* dissociative attachment of a free electron to ReO<sub>3</sub>Br (gas phase, products ReO<sub>3</sub>⁻ and Br): PBE0-D3(BJ)//ωB97X-D3(BJ) (remark: not checked against measurements) reaction threshold energy from thermochemistry at 0 K 0.26 eV
* gas-phase dissociative electron attachment e⁻ + BCl3(NMe3) → BCl2(NMe3)⁻ (as loosely held pieces) + Cl: ωB97M-V//ωB97X-D3(BJ) (remark: not checked against measurements) reaction threshold energy from thermochemistry at 0 K 4.86 eV